First-principles data

Task: estimate the r2SCAN meta-GGA result for β-MnO₂ (face: (1 0 0)).
Answer: free energy of the step from OH to O 1.75 eV and free energy of adsorbed OH 1.49 eV